EuGa18B5ON23 (P1) / r²SCAN / density 5.87 g/cm³ / energy above competing phases 235 meV/atom / cohesive energy 4.78 eV/atom
OsAs4(10-1) (P21/c) / r2SCAN+rVV10 / surface energy 1.19 J/m²
Mn2K3H2F5 (Immm) / HSE06 / calculated least direct gap 5.06 eV
ScTe3 (P3m1) / r2SCAN+D4 / calculated band gap 0.00 eV
LiB2 (P6/mmm), (11-23) surface, another cut / r²SCAN / surface energy 1.73 J/m²
Hf2N3H2 (P63/mmc) / r2SCAN+D4 / density 9.20 g/cm³ / energy above competing phases 184 meV/atom / states at Fermi level 0.15 per eV per atom
Sn5Be8Se10Cl16 (P-1) / r²SCAN / magnetic moment 0.00 μB per atom
GaFe3Te2 (P63/mmc), compare: mixture / RPBE / volume in RPBE 25.69 Å³ per atom / formation energy in RPBE -0.143 eV per atom / largest moment on an atom in RPBE 2.47 μB
Sn3Ca (Pm-3m) / PBEsol / density 6.38 g/cm³ / energy above competing phases -47 meV/atom / states at Fermi level 0.25 per eV per atom; vs lab value: density 5.989 g/cm³ (298 K)
HgAg2GeTeS3 (Cm) / r2SCAN+rVV10 / bulk modulus 49 GPa
In7As5Te3 (R3m), start: r²SCAN / GW (G0W0 from r2SCAN) / calculated band gap 0.84 eV
UNTe (P4/nmm) / r²SCAN / formation energy -1.32 eV per atom